Calculated properties

monoclinic FrK2AgAu2As2 (space group C2/m, #12)
functional: DFT-PBEsol
effective mass of electrons: 0.18 m_0

trigonal Hf7W6O30 (space group P3, #143)
functional: DFT (LDA)
V/N: 13.4 Å³/atom

Pt5Cu (space group Cmmm)
functional: DFT (LDA)
density of states within about 0.2 eV of the Fermi energy: 1.040 states/eV per atom

orthorhombic SnNi2AuIn2 (space group Cmmm, #65)
functional: PBEsol+DMFT
theoretical electronic band gap: 0.00 eV